Computed values

With PBEsol on HSE06 geometries, we obtain for Si on Hf's site next to interstitial O in HfZrO4 (space group Pc) (polar orthorhombic phase, Hf and Zr in alternate (001) planes, charge +1, spin 1/2, about C1 symmetry, nucleus: O with 1 Si at 1.88 Å, 1 Hf at 2.09 Å and 1 Zr at 2.19 Å, 2.43 Å from the atom with the most spin) (remark: this charge is never the stable one) an isotropic hyperfine parameter a for ¹⁷O of -1.75 MHz, an A_dip(¹⁷O) (A∥ = A_iso + 2A_dip) of -7.55 MHz, an e²qQ/h for ¹⁷O of -3.06 MHz and a Voronoi spin population of the atom of 0.046 electrons.

Calculations on breakdown of CH3OH* into CH3* and OH* on an Mo(110) surface carrying a preadsorbed Cl layer of 5.3 atoms per nm² (supercell area of 1.12 nm²) with rev-vdW-DF2 (remark: not checked against measurements; the layer rearranges into a higher form than its reference, and a lower one may exist) yield a reaction energy with each species adsorbed separately of -1.21 eV.

Calculations on Au at an Mo site in a-Mo2C (mean of the per-site values) with RPBE on r2SCAN geometries (remark: not checked against measurements; a learned potential made the glass; some hops end in hardly any well; some hops differ from the host atom's; sites were chosen for an easy hop of the host's atom) yield a relative activation energy for vacancy hopping vs Mo (barrier difference less binding) of -1.15 eV.

Calculations on the band of the Si-O stretch of OH bonded to Si (mixed with the motion of the slab's own bonds; bend of OH bonded to Si; the higher in wavenumber of 2 such; 6 modes per cell) at the reacting site after the step O-SiMe3* + BCl3 → O-BCl2* + SiMe3Cl (earlier: SiMe3(NMe2) binds at O-H and loses NMe2 as HNMe2) on Q³ α-cristobalite SiO2(101) surface (4.9 SiOH nm⁻²) (1.6 nm² surface cell) with r2SCAN+rVV10 (remark: the product may have lower forms) yield an average length of the bonds undergoing the stretching vibration of 1.623 Å, an axial component of the bond's Cartesian interatomic force constant of 27.6 eV/Å² and a portion of the band attributable to the stated motion of 64 %.

Calculations on a surface Si atom (bonded to 3 C, and to S of the adsorbate; 0.1 Å below the adsorbate-free surface's top heavy atom) beside intact adsorbed EtSH on bare 4H-SiC(11-20) (adsorbed at an areal density of 0.93/nm²) with PBEsol ΔSCF on r2SCAN+rVV10 geometries (remark: its lab check passed, but had no case like this; at best metastable, as a reacted form is lower) yield a Si 2p3/2 binding energy (referenced to the vacuum level of the adsorbate-free surface, calibrated to one measured line) of 105.66 eV and a ΔBE(Si 2p3/2) vs. the substrate peak of 0.09 eV.

Calculations on the etch step *GaCl2 + *N + HF(g) + H2O(g) → *GaCl2-F + *N-H + H2O(g), where F is shared with Ga (HF splitting its H-F bond over GaCl2 and N, with H2O as the proton's relay) on (0001) surface of GaN with an Cl : top-Ga ratio of 3 : 4 (1.05 nm² supercell) with HSE06-D3(BJ)//r2SCAN+rVV10 (remark: not checked against measurements; a higher saddle may lie on the way; other bonds change too; the polar slab has an unscreened field; the product isn't quite the equation's; the saddle covers only a later part of the step; the saddle covers only part of the step) yield an ETS − E_products(ads) of 1.29 eV.

Calculations on an O vacancy with added F near the interface of Al-doped HfO2/SiO2 on Si(001) (0.5 Å into the amorphous SiO2 from interface 2, the first interface of SiO2 with HfO2) with HSE06 (remark: one site in one model) yield a total spin magnetic moment (q = 0) of 1 μB, a minimum bond length at the F atom (F–Si bond), charge state 0 of 1.600 Å, an IAO atomic charge of F for the defect in charge state 0 of -0.52 e and a Hirshfeld spin moment of the Si atom carrying the most spin, charge state 0 of 0.61 μB.

With r2SCAN, we obtain for the (Ge_In + Si_In) complex in bixbyite indium(III) oxide (space group Ia-3, cubic) (charge +2, C1 symmetry, local vibrational mode: the 4th highest of 5 found about its light atoms, mainly a stretch of O-Si) (remark: its lab check passed, but had no case like this) a Δω_harm (²⁸Si→³⁰Si at defect Si) of -2.8 cm-1.

With r2SCAN, we obtain for an ordered alloy with tellurium at a site fraction x = 1/16 on the ruthenium sublattice of ruthenium (space group P6_3/mmc, hexagonal) (P-6m2 Ru15Te cell, zero net charge, [0001] tensile loading, transverse and shear stresses relaxed) (remark: run without spin, though a magnetic state lies lower at the highest stress) a spacing of the Ru-Ru neighbours stretched most by the load at 0% strain in tension of 2.726 Å, a spacing of the Ru-Ru neighbours stretched most by the load at 1% strain in tension of 2.746 Å, a spacing of the Ru-Ru neighbours stretched most by the load at 2.5% strain in tension of 2.779 Å, a spacing of the Ru-Ru neighbours stretched most by the load at 5% strain in tension of 2.838 Å, a spacing of the Ru-Ru neighbours stretched most by the load at 7.5% strain in tension of 2.906 Å and a spacing of the Ru-Ru neighbours stretched most by the load at 8.8% strain in tension of 2.948 Å.

Calculations on a single Mo adatom at a square-microfacet (A-type) step on the Mg(0001) surface with transition-state theory on PBEsol with r2SCAN+rVV10's prefactor (remark: the same calculation in r2SCAN+rVV10 missed its lab check on barriers; the adatom is metastable, as it's lower once it enters or rearranges the surface) yield a per-path rate constant for interlayer hopping down the step at 25 °C of 76 s⁻¹, a per-path rate constant for interlayer hopping down the step at 100 °C of 9300 s⁻¹, a per-path rate constant for interlayer hopping down the step at 250 °C of 2.2e+06 s⁻¹ and a per-path rate constant for interlayer hopping down the step at 400 °C of 4.7e+07 s⁻¹.

Calculations on a Ga atom (neighbours O at 1.86, 1.86 and 1.89 Å; H at 1.69 Å; nearest metal Zn at 2.82 Å; 1.69 Å from the defect) at an O vacancy holding one H (charge 0; as H on metal; the missing O was bonded to 1 Ga and 2 Zn; nearest metals Ga at 1.7 Å, Zn at 2.0 Å, Zn at 2.1 Å, Ga at 2.9 Å and Zn at 3.3 Å) in amorphous Ga-Zn oxide (Ga:Zn = 1:1) with HSE06 on r2SCAN geometries (remark: a learned potential made the glass; it may ionize in a larger cell; this form is never the stable one in HSE06) yield a s-projected atomic spin population (PAW sphere) of 0.004 electrons, a spin-up minus spin-down p occupancy of the atom's PAW sphere of 0.015 electrons and a local d spin magnetization in the PAW sphere of 0.011 electrons.

With RPBE//rev-vdW-DF2, we obtain for the surface reaction Pt(CH2CHCH2)(CH2CHCH)_ads → Pt(CH2CHCH2)_ads + CH2CHCH_ads over Pt(111) (remark: this method puts whole depositions too far uphill) a reaction energy with each species adsorbed separately of -0.13 eV.

With PBEsol ΔSCF on r2SCAN+rVV10 geometries, we obtain for a surface Hf atom (bonded to 6 O, and to Cl of the adsorbate; 1.3 Å below the adsorbate-free surface's top heavy atom; one of 3 alike) beside the adsorbed product of the step SiCl4 → SiCl3* + Cl* on bare monoclinic HfO2(-111) (coverage 0.76 per nm²) (remark: its lab check passed, but had no case like this; the product may have lower forms; less sure for a transition metal in a compound) a ΔBE(Hf 4f7/2) vs. the substrate peak of 0.07 eV.

With HSE06, we obtain for the (Cl_O + Y_Al) complex in alpha-aluminum oxide (charge 0, spin 1/2, about C1 symmetry, nucleus: O with 3 Al at 1.79 to 1.90 Å and 1 Y at 2.09 Å, 2.09 Å from the atom with the most spin) (remark: this charge is never the stable one) an isotropic hyperfine parameter a for ¹⁷O of 0.26 MHz, an A_dip(¹⁷O) (A∥ = A_iso + 2A_dip) of -4.27 MHz, an e²qQ/h for ¹⁷O of 3.24 MHz, an EFG asymmetry parameter η of 0.45, a Voronoi spin population of the atom of 0.050 electrons and a site-projected net spin of p character (PAW sphere) of 0.011 electrons.

With r2SCAN+rVV10, we obtain for the reaction Hf-O + H2S → Hf-SH + H-O of one molecule with one Hf-O bond in glassy HfSiO4 (product structure, from one representative bond of length 2.02 Å between the attacked Hf (bound to 6 O) and the departing O (bound to 3 Hf, at 113° and 147° to the bond)) (remark: a learned potential made the glass; other bonds change too; the attacked bond doesn't fully break) an atoms-in-molecules (AIM) charge on the Hf undergoing attack of 2.61 e, a net atomic charge of the leaving O from Bader analysis of -1.31 e, a Bader charge q of the S from the incoming molecule of -0.55 e and a Bader charge of the transferred hydrogen of 0.63 e.

With HSE06 ΔSCF on r2SCAN+rVV10 geometries, we obtain for a surface Br atom (bonded to Al of the adsorbate; 2.8 Å above the adsorbate-free surface's top heavy atom) beside reacted AlMe2Cl (split into CH3AlBrCl (with Br from the slab, with no bond to the surface) and CH3 (on Si)) on Si(100)-(2×1), with one Br on each dimer atom (coverage 0.85 per nm²) (remark: its lab check passed, but had no case like this; other products may be lower) a Br 3d5/2 binding energy (referenced to the vacuum level of the adsorbate-free surface, calibrated to one measured line) of 74.25 eV.

Calculations on interstitial Ir in TiSi2 (space group Cmcm) with PBEsol on r2SCAN geometries (remark: not checked against measurements) yield a dissolution energy of Ir, referenced to bulk Ir of 1.00 eV.

With transition-state theory on r2SCAN+rVV10 with PBEsol's prefactor, we obtain for a stepped Ta(110) surface with a single Au adatom at a close-packed step (remark: this method missed its lab check on barriers; the program warned about an electronic state; the slab's magnetism may be an artefact) a terrace hopping rate per path at 25 °C of 44000 s⁻¹, a terrace hopping rate per path at 100 °C of 1.3e+06 s⁻¹, a terrace hopping rate per path at 250 °C of 5.9e+07 s⁻¹ and a terrace hopping rate per path at 400 °C of 5e+08 s⁻¹.

With LC-ωPBE-D3(BJ)/SMD//B3LYP-D4, we obtain for neutral hydrolysis in water of the Ti–O bond in the Ti silicate cluster model TiF3–OSi(OH)3 (pure-water hydrolysis, 3 explicit water molecules added) (remark: this method missed its lab check; includes the metal's uptake of water; the metal may hold too few waters; forms with a further bridge, which can be much lower, were left out) a ΔG(separated reactants → reactant complex) at 25 °C of -36.9 kJ/mol and a ΔG(separated reactants → product complex) at 25 °C of -16.1 kJ/mol.

With r2SCAN, we obtain for interstitial oxygen close to the interface of amorphous Al2O3 with the (001) face of In2O3 in the bixbyite structure (0.0 Å into the amorphous Al2O3 from interface 2, bonded to 1 Al + 1 In + 1 O at charge +2, bonded to 4 In at charge -2) (remark: one site in one model; not converged with the cell's size; the same calculation in HSE06 missed its lab check) an effective correlation energy U for defect charge q = +1 of 0.06 eV.

Calculations on an added La atom in a-TaB2 (relaxed from the largest voids, site-averaged) with r2SCAN (remark: this method missed its lab check; a learned potential made the glass; other atoms move most in some hops; single hops understate the barrier to diffusion) yield a smallest single-jump activation barrier of 4.16 eV and a solution energy at the transition state of the lowest-barrier hop (bulk La reference) of 7.45 eV.

Calculations on C diffusion in the Σ9 symmetric tilt grain boundary of fcc Ir with (114) boundary plane and [1-10] tilt axis with RPBE (remark: the same calculation in r2SCAN missed its lab check) yield a Q = E_f + Em along [1-10] (E_f = 0 if no defect must form) of 0.64 eV, a Q = E_f + Em along [22-1] (E_f = 0 if no defect must form) of 2.12 eV, a minimum activation energy over directions, referenced to bulk diffusion of -0.85 eV and an activation enthalpy of s·δ·Dgb relative to volume diffusion, lowest-energy direction of -2.41 eV.

With HSE06 on r2SCAN geometries, we obtain for an O atom (bonded to 1 In, 1 Ga and 1 Zn; 3.78 Å from the defect) at interstitial H (charge -1; as H on metal; nearest metals In at 1.8 Å, Ga at 2.5 Å, Zn at 2.7 Å, In at 3.0 Å and Ga at 3.1 Å) in amorphous 3:2:1 indium-gallium-zinc oxide (remark: such values missed their lab check; a learned potential made the glass; usually not the lowest form at this charge; the sign means little, as η is near 1) an oxygen-17 quadrupolar coupling C_Q of 5.44 MHz.

With HSE06 on r2SCAN geometries, we obtain for an O atom (bonded to 3 In and 1 Zn; 2.71 Å from the defect) at an O vacancy holding one H (charge -1; as H on metal; the missing O was bonded to 4 In; nearest metals In at 1.7 Å, In at 1.9 Å, In at 2.6 Å, In at 2.6 Å and In at 4.0 Å) in amorphous 10:1:1 indium-gallium-zinc oxide (remark: such values missed their lab check; a learned potential made the glass; it may ionize in a larger cell; metals trap two of the electrons, and in HSE06 such forms are almost never as stable as charge +1) an oxygen-17 quadrupolar coupling C_Q of 4.87 MHz.

Calculations on CO/Si-terminated Mo3Si(110) with an O precoverage of 17.0 nm⁻² (supercell area of 1.35 nm²) with r2SCAN+rVV10//rev-vdW-DF2 (remark: the same calculation in rev-vdW-DF2 missed its lab check on clean surfaces; the surface itself rearranges; the layer rearranges into a lower form than its reference; the search may have missed a lower arrangement of the layer; may include a further rebuilding of the surface) yield an adsorption energy (negative values indicate binding) of -0.86 eV and a weakening of adsorption relative to the clean surface (positive if weaker) of 0.86 eV.

With HSE06-D3(BJ)//r2SCAN+rVV10, we obtain for the reaction YH2* + F* + H2(g) → YH3* + HF(g) at a top Y atom (originally bonded to 3 O and 3 F) on fluorinated (111) surface of cubic bixbyite Y2O3, 3.1 F atoms/nm² (1.94 nm² supercell) (remark: not checked against measurements) a ΔE_uptake of the ligand of 2.24 eV.

Calculations on gaseous Rh(thd)(CO) (name: carbonyl(2,2,6,6-tetramethyl-3,5-heptanedionato)rhodium) with G0W0@ωB97X-D3(BJ)//ωB97X-D3(BJ) (remark: not checked against measurements) yield an electron binding energy of occupied level 19, numbered downward from the highest with degenerate levels taken together of 15.3 eV, an electron binding energy of occupied level 20, numbered downward from the highest with degenerate levels taken together of 15.3 eV, an electron binding energy of occupied level 21, numbered downward from the highest with degenerate levels taken together of 15.9 eV, an electron binding energy of occupied level 22, numbered downward from the highest with degenerate levels taken together of 16.6 eV, an electron binding energy of occupied level 23, numbered downward from the highest with degenerate levels taken together of 16.6 eV and an electron binding energy of occupied level 24, numbered downward from the highest with degenerate levels taken together of 17.3 eV.

With r2SCAN, we obtain for an O atom (bonded to 1 In, 1 Ga and 1 Zn; 3.24 Å from the defect) at an O vacancy holding one H (charge -1; as H on metal; the missing O was bonded to 3 In and 1 Zn; nearest metals In at 1.7 Å, Zn at 1.7 Å, In at 2.1 Å, In at 2.5 Å and Ga at 3.6 Å) in non-crystalline InGaZnO4 (remark: such values missed their lab check; a learned potential made the glass; it may ionize in a larger cell; metals trap two of the electrons, and in HSE06 such forms are almost never as stable as charge +1) an oxygen-17 quadrupolar coupling C_Q of 4.46 MHz and an EFG asymmetry parameter η of 0.44.

Calculations on a regular As-As bond with added O near the interface of Al2O3 on As-terminated In0.5Ga0.5As(001) (at a depth of 1.2 Å in In0.5Ga0.5As, measured from interface 1 between its upper As-terminated (001) face and Al2O3) with HSE06 (remark: one site in one model; the passivant doesn't stay bonded at the defect; the defect moves or rebonds away from this site; not checked against measurements) yield an Eb vs. free O atom (EF = Ev + Eg/2 in In0.5Ga0.5As, > 0 if bound) of 5.11 eV and an O binding energy Eb (free-atom reference, positive if bound, EF at the In0.5Ga0.5As CBM) of 5.63 eV.

With RPBE//rev-vdW-DF2, we obtain for the elementary step CH3CHCH2N(CH3)CH3* + * → CH3N(CH3)CH2CHCH2* + H* on Ni2Al3(10-11) with Al termination (remark: the barrier may be too low, as DFT didn't follow the whole path) a forward activation barrier from the adsorbed reactant of 1.62 eV.

Calculations on the reaction SiH3N(CH3)2* → SiH2N(CH3)2* + H* on Ni/Si-terminated NiSi(111) precovered with 2.6 PF3 per nm² (1.16 nm² cell) with rev-vdW-DF2 (remark: this method missed its lab check on clean surfaces' barriers; the layer rearranges into a higher form than its reference, and a lower one may exist; an adsorbed state may be short-lived; the saddle has no imaginary mode on a rigid slab) yield a forward activation barrier from the adsorbed reactant of 0.44 eV.

With r2SCAN+rVV10, we obtain for the ligand transfer O* + CF4 → O-CF3* + F*, which hands F to a top Sn atom (originally bonded to 5 O) on (110) face of rutile SnO2 without adsorbates (1.29 nm² supercell) (remark: not checked against measurements; sensitive to the slab's thickness) an E(TS) − E(adsorbed state) of 1.83 eV, a transition state energy with respect to the separated reactants of 1.36 eV, an energy barrier for the back reaction of 3.42 eV and an overall activation energy, taken as the largest climb from any state to a later one of 1.83 eV.